Task: estimate the SevenNet-0 (machine-learned potential) result for Mg4Hg3S6Se (space group R3m).
Answer: formation energy from the elements -0.83 eV/atom

Task: estimate the MS1 result for CaNi2GeSi (space group P4/nmm).
Answer: formation energy from the elements -0.51 eV/atom

Task: estimate the GGA-PBEsol result for Y2HfN2S2 (space group I4/mmm).
Answer: formation energy from the elements -1.87 eV/atom

Q: What does GGA-PBEsol give for Cs2RhCl4IBr (space group I4mm)?
A: The formation energy from the elements is -1.23 eV/atom.